Computed values

| formula | space group | system | theory | result |
|---|---|---|---|---|
| zinc-blende AlAs | F-43m | Rh on Al's site | r2SCAN | Rh–As nearest-neighbour bond length for charge +2 2.40 Å; off-center displacement of Rh (charge state +2) 0.07 Å; Rh–As nearest-neighbour bond length for charge +1 2.41 Å; off-center displacement of Rh (charge state +1) 0.03 Å |
| zinc-blende GaAs | F-43m | Rh incorporated on the Ga sublattice | HSE06 | Rh–As nearest-neighbour bond length for charge -2 2.37 Å; off-center displacement of Rh (charge state -2) 0.22 Å |